{"formula": "Ga₆In₂CdZn₃Sr₃", "sg": "C2, no. 5", "xc": "PET-MAD-S 1.6 (machine-learned potential)", "cell volume per atom [Å³ per atom]": 22.0}
{"formula": "SnGe11", "sg": "R3", "xc": "GFN1-xTB (tight binding)", "average DOS within approximately ±0.4 eV of the Fermi level [states/eV per atom]": 0.095}
{"formula": "Sn₂Pb₂Se₃Te", "sg": "Amm2, no. 38", "xc": "HSE06 hybrid DFT", "computed bandgap energy [eV]": 0.52}
{"formula": "cation-ordered orthorhombic TiZnN₂", "case": "vanadium incorporated on the Ti sublattice, sublattice concentration 1/8", "xc": "PBEsol+SOC", "total spin moment per cell [μ_B]": 0.999, "maximum local spin moment [μ_B]": 0.758, "largest orbital moment magnitude on any atom [μ_B]": 0.022}
{"formula": "Sr3GeO", "sg": "Pnma", "case": "(100) surface, 10.6 Å film", "xc": "HISS+SOC", "electron affinity χ [eV]": 1.62}
{"formula": "ordered Si₀.₅Sn₀.₅", "sg": "Pmm2, no. 25", "xc": "HISS", "computed largest spacing between adjacent energy levels near the Fermi level [eV]": 0.487, "computed HOMO-LUMO energy gap ΔE_HL [eV]": 0.487}
{"formula": "Y₅Si₃", "sg": "Fmmm, no. 69", "case": "point defect Ga(Si) (10-fold site), sublattice concentration 1/12", "xc": "DFT (PBEsol)", "substitution energy [eV]": 0.30}
{"formula": "YScInN3", "sg": "Pmmn", "xc": "r2SCAN meta-GGA", "remark": "doubtful", "m_h* (harmonic average over directions) [m_0]": 0.587}
{"formula": "Cu₃KSe₂", "sg": "C2/m, no. 12", "case": "point defect Zn(Cu) (9-fold site), sublattice concentration 1/18", "xc": "mBEEF", "remark": "doubtful: it includes the strain energy of another functional's geometry", "substitution energy [eV]": 0.64}
{"formula": "Ni₆Fe₅Ge", "case": "thin film exposing the (001) face, ≈10-Å-thick layer, indices in the ordered crystal's lattice basis", "xc": "r2SCAN meta-GGA", "net magnetic moment μ [μB per atom]": 1.53}
{"formula": "(001) TcUC₂ surface", "sg": "Pnma, no. 62", "case": "slab thickness = 5.5 Å", "xc": "HSE06 hybrid DFT", "remark": "doubtful: it includes the strain energy of another functional's geometry", "surface energy [J/m2]": 2.88}
{"formula": "Al2O3", "sg": "Pbcn", "case": "Au substituting for Al, 1 in 16", "xc": "r2SCAN meta-GGA", "substitution energy [eV]": 10.33}
{"formula": "(100) NiRb₂Br₅ surface", "sg": "I4mm, no. 107", "case": "slab thickness = 14.9 Å", "xc": "DFT (PBEsol)", "surface energy [J/m2]": 0.13}
{"formula": "Mg2Zn4S3Se3", "sg": "Cm", "xc": "DFT (PBEsol)", "unit cell dimension a [Å]": 20.58, "unit cell dimension b [Å]": 3.944, "length of lattice vector c [Å]": 6.866}
{"formula": "(112̄0) SnCdAsSb surface", "sg": "R3m, no. 160", "case": "slab thickness = 8.9 Å", "xc": "PET-OMat-S (machine-learned potential)", "surface energy [J/m2]": 0.38}
{"formula": "Zn₃Cd₃STe₅", "sg": "P1, no. 1", "case": "point defect Ga(Zn) (site 1 of 3), sublattice concentration 1/6", "xc": "r2SCAN meta-GGA", "unit cell dimension a [Å]": 4.419, "unit cell dimension b [Å]": 7.223, "length of lattice vector c [Å]": 11.63, "mean distance between the dopant and its 4 nearest neighbours [Å]": 2.725, "ΔV_atom/V_atom [%]": 1.221}
{"formula": "SnAg₂BeSe₄", "sg": "I4̄2m, no. 121", "case": "point defect Zn(Be), sublattice concentration 1/4", "xc": "DFT (PBEsol)", "substitution energy [eV]": 0.14}
{"formula": "(100) Ni₅Pd₂Pt₂ surface", "sg": "C2/m, no. 12", "case": "slab thickness = 15.6 Å", "xc": "DFT (PBEsol)", "average DOS within approximately ±0.2 eV of the Fermi level [states/eV per atom]": 1.636, "spin polarization ratio near the Fermi energy [%]": -62.30, "maximum local spin moment [μ_B]": 0.839}
{"formula": "(112̄0) KHS surface", "sg": "R3m, no. 160", "case": "slab thickness = 7.4 Å", "xc": "DFT (PBEsol)", "VBM depth below vacuum [eV]": 4.80}
{"formula": "Ti2SnN", "sg": "P63/mmc", "case": "neutral N vacancy, 32-atom cell, from the pure elements", "xc": "r2SCAN meta-GGA", "formation enthalpy [eV]": 4.10}
{"formula": "Cu₄Ag₅", "sg": "I4/mmm, no. 139", "case": "point defect Ni(Cu) (8-fold site), doped with 25% nickel", "xc": "r2SCAN meta-GGA", "average DOS within approximately ±0.4 eV of the Fermi level [states/eV per atom]": 0.395}
{"formula": "Rh2Pt", "sg": "I4/mmm", "case": "(100) surface, 8.1 Å film", "xc": "mBEEF", "average DOS within approximately ±0.2 eV of the Fermi level [states/eV per atom]": 1.670}
{"formula": "Ga₅AlSi₆P₆", "sg": "Cm, no. 8", "xc": "DFT (PBEsol)", "one-third of the trace of the high-frequency dielectric tensor": 11.51, "orientationally averaged refractive index in the long-wavelength limit": 3.393}
{"formula": "(001) V₅Se₂S₂ surface", "sg": "C2/m, no. 12", "case": "slab thickness = 6.4 Å", "xc": "DFT (PBEsol)", "average DOS within approximately ±0.2 eV of the Fermi level [states/eV per atom]": 0.881, "spin polarization ratio near the Fermi energy [%]": 29.92, "maximum local spin moment [μ_B]": 0.980}
{"formula": "(110) cubic AlNaCs₂F₆ surface", "case": "slab thickness = 12.1 Å", "xc": "PBEsol+D3", "remark": "doubtful: it includes the strain energy of another functional's geometry", "surface energy [J/m2]": 0.61}
{"formula": "(100) Bi₂CuY surface", "sg": "P4/nmm, no. 129", "case": "slab thickness = 6.7 Å", "xc": "HSE06 hybrid DFT", "work function [eV]": 4.26}
{"formula": "InMnTi₂", "sg": "P4/mmm, no. 123", "case": "point defect Tl(In), sublattice concentration 1/8", "xc": "r²SCAN+SOC", "average DOS within approximately ±0.4 eV of the Fermi level [states/eV per atom]": 0.532}
{"formula": "(112̄0) BiY₂Te surface", "sg": "R3̄m, no. 166", "case": "slab thickness = 6.6 Å", "xc": "DFT (PBEsol)", "average DOS within approximately ±0.2 eV of the Fermi level [states/eV per atom]": 0.511}
{"formula": "(110) GaPdLa₂ surface", "sg": "P4/mmm, no. 123", "case": "slab thickness = 7.7 Å", "xc": "r2SCAN meta-GGA", "work function [eV]": 3.01}
{"formula": "(100) Mo₃WNb surface", "sg": "I4mm, no. 107", "case": "slab thickness = 9.5 Å", "xc": "DFT (PBEsol)", "work function [eV]": 4.08}
{"formula": "orthorhombic GaLaO₃", "sg": "Pnma, no. 62", "case": "point defect Y(La), doped with 12.5% yttrium", "xc": "HSE06 hybrid DFT", "computed largest spacing between adjacent energy levels near the Fermi level [eV]": 5.460, "computed HOMO-LUMO energy gap ΔE_HL [eV]": 5.460, "experiment": "undoped GaLaO3 (orthorhombic perovskite, Pnma): band gap = 4.4 eV"}
{"formula": "Rh₃Ti", "sg": "P6₃/mmc, no. 194", "case": "point defect Ru(Rh), sublattice concentration 1/18", "xc": "DFT (PBEsol)", "substitution energy [eV]": 0.59}